DFT-r2SCAN gives V2CuGa (P4/mmm) an interband ε2 (0.5 eV) of 40, an interband ε2 (0.75 eV) of 23, an interband ε2 (1 eV) of 18, an interband ε2 (1.25 eV) of 17, an interband ε2 (1.5 eV) of 18 and an interband ε2 (2 eV) of 24. DFT-r2SCAN gives KNiNpS3 (Cmcm) a mean electron effective mass of 8.20 electron masses. r²SCAN+U gives MgMn5Ti(PO4)6 (P1) an other spins edge below the valence band top of 0.37 eV and an other spins edge above the conduction band bottom of 1.36 eV. r²SCAN+rVV10 predicts that SrPtBi3 (Pmn2_1) has a states at the Fermi level of 0.42 per eV per atom. DFT-r2SCAN gives Ta2Ru6B (Fm-3m) a mean Bader charge (Ta) of 1.46 e, a mean Bader charge (Ru) of -0.47 e and a mean Bader charge (B) of -0.08 e. DFT-r2SCAN gives Sc2ZrRu3Ge3 (Amm2) a quadrupole coupling size (Zr) of 9.81 MHz and a highest NQR line (Zr) of 2.88 MHz. DFT-r2SCAN gives Pd3Pt2Au (P4/mmm) a states at the Fermi level of 1.29 per eV per atom. DFT-r2SCAN predicts that V3Ir2Pt (Imma) has a nearest neighbours (V–Ir) of 2.64 Å and a nearest neighbours (V–Pt) of 2.69 Å.